Calculated properties

At the DFT-r2SCAN level, NiAuSn4 (space group P4/mmm) shows an e-ph resistivity at 300 K (I ∥ ab) of 13.89 uOhm cm, a phonon-induced electrical resistivity in the c direction at 300 K of 14.77 uOhm cm, an EPC constant λ of 0.499 and a mean free path of electrons at 300 K of 8.437 nm.
At the DFT-r2SCAN level, Sc3GeTe2 (space group P-3m1) shows an e-ph resistivity at 300 K (I ∥ ab) of 32.53 uOhm cm, a phonon-induced electrical resistivity in the c direction at 300 K of 30.74 uOhm cm, an EPC constant λ of 0.275 and a mean free path of electrons at 300 K of 7.019 nm.